Computed values

At the r2SCAN meta-GGA level, ZrNi3Ga2 [P63/mmc] shows a volume of 14 Å³ per atom.
At the r²SCAN+U level, Ca<sub>14</sub>CuHgO<sub>16</sub> [#47] shows a volume of 14 Å³ per atom.
At the r2SCAN meta-GGA level, Sm3MgMn4Si4 [P4mm] shows a shear modulus of 49 GPa and a Young's modulus of 120 GPa.
According to HSE06 hybrid DFT, AlGaMgSe<sub>4</sub> [#82] has a computed band gap of 3.3 eV.
At the r2SCAN meta-GGA level, GeS<sub>5</sub>Sc<sub>5</sub> [#12] shows an energy of formation of -2.0 eV per atom.
At the Boltzmann equation in PET-OMat, on a structure that the potential relaxed and DFT didn't, with Li's mass set to 1 level, Co<sub>3</sub>FeLi<sub>4</sub>O<sub>16</sub>P<sub>4</sub> [#6] (temperature: 300, mass of: Li, mass: 1.0) (remark: without scattering by spins) shows a mean lattice thermal conductivity at 300 K by the Boltzmann equation in a learned potential, with one element's mass changed of 3.20 W/(m K), a lattice thermal conductivity in its best direction at 300 K by the Boltzmann equation in a learned potential, with one element's mass changed of 3.83 W/(m K), a lattice thermal conductivity in its worst direction at 300 K by the Boltzmann equation in a learned potential, with one element's mass changed of 2.42 W/(m K), a ratio of the best direction's lattice thermal conductivity to the worst's at 300 K by the Boltzmann equation in a learned potential, with one element's mass changed of 1.58, a mean lattice thermal conductivity with one isotope of each element at 300 K by the Boltzmann equation in a learned potential, with one element's mass changed of 3.21 W/(m K) and a lattice thermal conductivity along a at 300 K by the Boltzmann equation in a learned potential, with one element's mass changed of 3.36 W/(m K).
According to r2SCAN meta-GGA, SrIrO4 [C2/c] has a density of 6.32 g/cm³, an energy above competing phases of 22 meV/atom and a cohesive energy of 5.00 eV/atom.
At the r²SCAN+rVV10 level, LiO<sub>2</sub>Ti [#141] shows a shear modulus of 130 GPa and a Young's modulus of 314 GPa.
According to r2SCAN meta-GGA, CaHg<sub>3</sub> [#194] has a volume of 24 Å³ per atom.
According to r²SCAN+rVV10, with independent particles, Sc<sub>4</sub>SiTe<sub>3</sub> [#13] has a film's extinction coefficient k at 248 nm of 2.00 and a film's refractive index n at 248 nm of 2.07.
At the r²SCAN, from the optical spectrum level, B<sub>2</sub>NbW [#38] shows a plasma energy of the free electrons of 6.25 eV.
According to HSE06 hybrid DFT, ilmenite magnesium metastannate has a computed band gap of 4.6 eV. As measured, MgSnO3 (phase not stated) has an optical gap of 3.38 eV (film, direct allowed, spray-deposited from 1:1 Mg:Sn solution, annealed at 500 C, Tauc plot).